DFT results

formula; case; theory; remark; result
amorphous InGaZnO4; "Ga atom (neighbours O at 1.92, 1.95, 1.98, 2.07, 2.09 and 2.22 Å; nearest metal Zn at 2.97 Å), defect-free, quenched sample 6"; r2SCAN; "not checked against measurements; a learned potential made the glass"; initial-state Ga 1s core-level shift (CLS) from the mean Ga binding energy in the defect-free film 0.15 eV
amorphous In-Ga-Zn oxide (In:Ga:Zn = 1:3:2); "Ga atom (bonded to 4 O; 3.88 Å from the defect) at interstitial H (charge -1; as a hydroxyl; nearest metals Zn at 2.2 Å, Ga at 2.5 Å, Ga at 2.7 Å, In at 2.8 Å and Ga at 3.0 Å)"; r2SCAN; "not checked against measurements; a learned potential made the glass; it may ionize in a larger cell; metals trap two of the electrons, and in HSE06 such forms are almost never as stable as charge +1; includes a lasting rearrangement of the glass; without the cell's charged background, about 0.2 eV higher per unit of positive charge; with the core hole its sign may differ"; "initial-state Ga 1s core-level shift (CLS) from the mean Ga binding energy in the defect-free film -0.17 eV; change in the atom's initial-state Ga 1s binding energy on introducing the defect 0.08 eV"
amorphous indium gallium oxide with an atomic In:Ga ratio of 1:1; "Ga atom (bonded to 4 O; 3.08 Å from the defect) at an O vacancy (charge 0; the missing O was bonded to 1 In and 2 Ga; nearest metals Ga at 1.6 Å, In at 2.2 Å, Ga at 3.1 Å, Ga at 3.7 Å and In at 3.8 Å)"; r2SCAN; "not checked against measurements; a learned potential made the glass; with the core hole its sign may differ"; "initial-state Ga 1s core-level shift (CLS) from the mean Ga binding energy in the defect-free film 0.17 eV; change in the atom's initial-state Ga 1s binding energy on introducing the defect 0.34 eV"
glassy Ga2O3; "Ga atom (bonded to 4 O; 3.41 Å from the defect) at interstitial H (charge +1; as a hydroxyl; nearest metals Ga at 2.4 Å, Ga at 2.6 Å, Ga at 2.6 Å, Ga at 3.1 Å and Ga at 3.4 Å)"; r2SCAN; "not checked against measurements; a learned potential made the glass; includes a lasting rearrangement of the glass; without the cell's charged background, about 0.2 eV higher per unit of positive charge; with the core hole its sign may differ"; "initial-state Ga 1s core-level shift (CLS) from the mean Ga binding energy in the defect-free film -0.04 eV; change in the atom's initial-state Ga 1s binding energy on introducing the defect 0.09 eV"